{"formula": "amorphous SiO₂ surface with 1.4 free OH/nm²", "case": "etch step (*O)3SiF + HF(g) → (*O)2SiF2 + *OH (HF breaking the Si-O back bond, with a neighbouring group of the surface as the proton's relay), cleavage of the 1.63 Å bond of the Si initially coordinated by F at 1.58 Å and O at 1.63, 1.63 and 1.65 Å, cell area 1.45 nm²", "xc": "RPBE//r2SCAN+rVV10", "remark": "not checked against measurements; one patch of a glass that a learned potential made; one site of one small amorphous model; the surface is metastable, as it has a lower form", "energy change on adsorption of the intact reactant (negative if bound) [eV]": -0.31, "ΔEr for the best of the sites examined (separated reactants to product) [eV]": -1.53}
{"formula": "NH₂/NH-terminated β-Si₃N₄(0001) (6.0 and 6.0 nm⁻², respectively)", "case": "etch step (*N)2(*NH)SiF + HCl(g) → (*N)2SiClF···*NH2 (HCl adding across the Si-N back bond (to *NH)), lateral cell area of 1.50 nm²", "xc": "r2SCAN+rVV10", "remark": "not checked against measurements; a proton is already shared or passed in the adsorbed state", "energy of adsorption before the reaction step (negative if bound) [eV]": -1.11}
{"formula": "bare Si(100), with buckled dimers (p(2×2))", "case": "reaction AlEt3 → AlEt2* + Et* (dissociative adsorption), 1.18 nm² cell", "xc": "HSE06-D3(BJ)//r2SCAN+rVV10", "remark": "not checked against measurements", "energy change on reactant adsorption (adsorbed minus separated) [eV]": -1.52, "product energy relative to the isolated reactants [eV]": -3.16, "ΔEr (separated reactants → product) at the best site found [eV]": -3.41}
{"formula": "monoclinic ZrO₂(1̄11) bearing 4.5 bridging OH per nm² (hydroxylated)", "case": "reaction O-H* + Zr(MeCp)2Me(OMe) → O-Zr(MeCp)2(OMe)* + CH4 (first ligand exchange), periodic cell with a 1.33 nm² cross section", "xc": "RPBE//r2SCAN+rVV10", "remark": "not checked against measurements; includes a rearrangement of the surface", "energy change on reactant adsorption (adsorbed minus separated) [eV]": 1.02}
{"formula": "hydrogen-passivated germanium (001) surface with 2×1 periodicity", "case": "reaction SnH4(g) + H* → SnH3* + H2(g) (exchange with a surface group; the two bonds swap partners) at a surface Ge atom, 2.56 nm² slab cell", "xc": "HSE06-D3(BJ)//r2SCAN+rVV10 with a CCSD(T) cluster correction", "remark": "not checked against measurements", "energy of adsorption before reaction, with negative values for bound states [eV]": -0.35, "reaction energy with both reactants and products at infinite separation [eV]": -0.76, "energy of the adsorbed products relative to the separated reactants, before desorption [eV]": -0.78, "ΔE_des of the gaseous product [eV]": 0.02}
{"formula": "hydroxylated monoclinic HfO2(-111), with 2.3 terminal OH and 2.3 bridging OH per nm²", "case": "reaction O-H* + SiH3Me → O-SiH2Me* + H2 (first ligand exchange), 1.31 nm² cell", "xc": "HSE06-D3(BJ)//r2SCAN+rVV10", "remark": "not checked against measurements", "energy change on reactant adsorption (adsorbed minus separated) [eV]": -0.70, "E_rxn (non-interacting reactants to non-interacting products) [eV]": -1.08, "energy of the separated products relative to the separated reactants for the best site identified [eV]": -1.49, "reaction energy ΔEr before product desorption, referenced to the separated reactants [eV]": -1.30, "energy required to desorb the gaseous product [eV]": 0.22}
{"formula": "fluorinated α-Al2O3(0001), with 15.3 F per nm²", "case": "ligand transfer F* + B(CH3)3 → CH3* + BF(CH3)2, which hands CH3 to a top Al atom (originally bonded to 3 O and 3 F), 1.37 nm² cell", "xc": "rev-vdW-DF2//r2SCAN+rVV10", "remark": "not checked against measurements", "energy of adsorption before the reaction step (negative if bound) [eV]": -0.27, "ΔE_rxn (separated reactants → separated products, lowest-energy surface configuration found) [eV]": 1.29}